Calculated properties

| compound | system | method | remark | net Ru growth per cycle (100 °C) [atoms/nm²] | net Ru growth per cycle (200 °C) [atoms/nm²] | net Ru growth per cycle (300 °C) [atoms/nm²] | net Ru growth per cycle (400 °C) [atoms/nm²] |
|---|---|---|---|---|---|---|---|
| Ru(0001) surface under thermal ALD of Ru with Ru3(CO)12, O3 and H2 supplied in turn | doses: 10 Pa for 2 s then 100 Pa for 10 s then 100 Pa for 10 s, with 5 s purges | a mean-field microkinetic model on RPBE//rev-vdW-DF2 (worse than guessing on published processes) | this model missed its lab check; the model has no sink for the precursor's carbon, so any that stays limits growth; unlimited, CVD-like growth from an endless supply of gas | 1200 | 140000 | 150000 | 140000 |